Calculated properties

AlN (wurtzite), Sc content 41.7% of cation sites, (0001) film at -2% biaxial strain, one quasi-random Al28Sc20N48 cell, single domain | r2SCAN meta-GGA (remark: not checked against measurements) | d33,eff of a clamped film along the film normal: 7.99 pm/V
polar Pca2₁ phase of Hf0.5Zr0.5O2 with 6.25 cat.% La and compensating vacancies on 1.56% of O sites, (001) film at 0% biaxial strain, one quasi-random Hf15Zr15La2O63 cell, single domain, axis 1 the long one and 3 along the polarization as counted from fluorite | DFT-LDA (remark: not checked against measurements) | d33,eff of a clamped film along the film normal: -4.70 pm/V